crystal	symmetry	case	method	remark	result
the reaction HCOOH* → HCO* + OH* on Ru(10-15) precovered with 1.8 PhEt per nm²	-	1.69 nm² cell, PhEt: ethylbenzene	r2SCAN+rVV10//rev-vdW-DF2	not checked against measurements; an adsorbed state may be short-lived	ΔrE for separately adsorbed species -0.79 eV
cubic gallium antimonide	-	sodium-on-gallium substitution, charge -2, Na relaxed off the site, like an interstitial beside a vacancy, no free-carrier scattering, 1e20 defects/cm³, 300 K, relaxation-time approximation	r2SCAN + T-matrix and Boltzmann transport	this method missed its lab check on dopants that give free carriers; the defect's scattering is probably a little low	50% accumulation frequency of the lattice thermal conductivity 0.81 THz; Λph at 50% cumulative κph 370 nm
B3 aluminum phosphide	-	calcium-on-aluminum substitution	DD-RSH-CAM	this method missed its lab check on levels	zero-phonon line for electron capture in charge state 0 1.77 eV; E_rel (e⁻ capture at q = 0) 0.36 eV; mean phonon energy of the q → q − 1 electron-capture transition with q = 0 34 meV; lower bound to the Huang-Rhys S factor for electron capture at a centre in charge state 0 10.6; classical electron capture barrier for charge state 0 1.39 eV; emission maximum assuming radiative electron capture by a center of charge 0 1.41 eV
Si3N4/Al0.25Ga0.75N structure with polar interfaces	-	Ga atom (bonded to 4 N at 1.84 to 1.97 Å; 1.8 Å from the defect's centre; 1.5 Å into the Al0.25Ga0.75N from the interface at the N face (000-1) of Al0.25Ga0.75N) at an N dangling bond (backed by three Ga) (charge -1; 1.0 Å into the Al0.25Ga0.75N from the interface at the N face (000-1) of Al0.25Ga0.75N) in a stack	PBEsol ΔSCF on HSE06 geometries	atoms' shifts narrowly missed their lab check; one small model of the interface	Ga 2p chemical shift relative to the same atom in the absence of the defect -0.89 eV; initial-state part of the defect-induced Ga 2p BE shift (same atom, with vs. without the defect) -0.86 eV; final-state relaxation contribution to the Ga 2p BE shift vs. the same atom with no defect -0.03 eV
cubic indium phosphide	F-43m	cadmium-on-indium substitution adjacent to a silicon-on-indium substitution, charge 0, Cs symmetry, local vibrational mode: the 3rd highest of 8 found about its light atoms	r²SCAN	further local modes may be missing	Δω_harm (²⁸Si→³⁰Si at defect Si) -7.9 cm-1
clean Mo(110)	-	C atom (bonded to 3 H and Pt, and to Mo of the surface; one of 2 alike) of intact adsorbed Pt(MeCp)Me3, coverage 0.89 per nm²	r2SCAN+rVV10	partly dissociated, with a bond stretched by over 18%	C-H bond length (min) 1.09 Å; max. C-H bond distance 1.15 Å; d(C–Pt) 2.11 Å; interatomic distance of the C-Mo bond (adsorbate to substrate) 2.50 Å; height above the topmost non-hydrogen atom of the adsorbate-free surface 2.6 Å
tantalum disilicide (TaSi2)	P6222	isolated 2.4 nm thick (0001) slab, 11 atomic layers	RPBE on rescaled r2SCAN geometries	not checked against measurements	excess energy with respect to bulk at 0 K 0.167 eV/atom; excess energy normalized by the nominal surface area at 0 K 2.19 J m⁻²
B1 magnesium oxide	-	aluminum-on-magnesium substitution adjacent to a boron-on-magnesium substitution, charge +1, spin 1/2, about Cs symmetry, nucleus: O with 5 Mg at 1.96 to 2.05 Å, 2.76 Å from the atom with the most spin	DD-PBE0 on HSE06 geometries	-	¹⁷O Fermi contact term -40.7 MHz; A_dip(¹⁷O) (A∥ = A_iso + 2A_dip) -4.65 MHz; electric quadrupole interaction constant eQV_zz/h of O-17 1.63 MHz; site spin magnetisation (Voronoi-cell integration) 0.041 electrons